According to r2SCAN, an extra Ru atom in amorphous Al3O3N (charge -1, mean over cells' lowest sites) (remark: this method missed its lab check; a learned potential made the glass) has a nearest-neighbour distance from Ru of 2.08 Å.
According to r2SCAN, a single Ru atom inserted into an organosilicate glass network (SiCOH) with a 2:3 ratio of methyl groups to Si atoms (charge -1, mean over cells' lowest sites) (remark: this method missed its lab check; the glass is a bond-switching model) has a nearest-neighbour distance from Ru of 1.55 Å.
According to r2SCAN, amorphous HfAl2O5 with one added Ru atom (charge +3, mean over cells' lowest sites) (remark: this method missed its lab check; a learned potential made the glass) has a nearest-neighbour distance from Ru of 1.89 Å.
At the PBEsol level, ruthenium replacing molybdenum at the pure screw (1/2)⟨111⟩ dislocation in Mo (Im-3m) (Burgers vector 1/2⟨111⟩, line along ⟨111⟩, one defect per 8.1 Å of line) shows a dNN(Ru) in the bulk of 2.72 Å and a Löwdin charge of Ru in the bulk of 0.14 e.
At the r2SCAN level, amorphous La2O3 with one added Ru atom (charge -1, mean over cells' lowest sites) (remark: this method missed its lab check; a learned potential made the glass; charge or spin leaves the guest in some cells) shows a nearest-neighbour distance from Ru of 2.05 Å.
At the r2SCAN level, an extra Ru atom in fluorosilicate glass (SiOF) with 7% F (charge 0, mean over cells' lowest sites) (remark: this method missed its lab check; the glass is a bond-switching model) shows a nearest-neighbour distance from Ru of 1.93 Å.